| Formula | Space group | System | Method | Remark | Defect level E(-1/-3) − E_v, hydrostatic strain with ΔV/V₀ = -1.5% [eV] | Defect level E(-1/-3) − E_v, hydrostatic strain with ΔV/V₀ = +1.5% [eV] | (-1/-3) charge transition level above the VBM at +2% biaxial strain in the (001) plane [eV] | Thermodynamic transition level ε(-1/-3) relative to the valence band maximum, uniaxial stress along [100] giving -1% strain [eV] | Thermodynamic transition level ε(-1/-3) relative to the valence band maximum, uniaxial stress along [100] giving +1% strain [eV] |
|---|---|---|---|---|---|---|---|---|---|
| monoclinic HfO2 | P21/c | Mg on Hf's site next to interstitial H, in its lowest form at each charge | HSE06 hybrid DFT | the pair may not be bound; not checked against measurements | 4.788 | 4.681 | 4.600 | 4.784 | 4.667 |